Calculated properties

When simple cubic tin is calculated with DFT (PBEsol), the mean Fermi velocity is 13.47 10⁵ m/s.

When orthorhombic WVTaN3 [Amm2, orthorhombic] (at 1.5 gigapascals) is calculated with PET-OMAD-S (machine-learned potential), the volume is 9.7 Å³ per atom.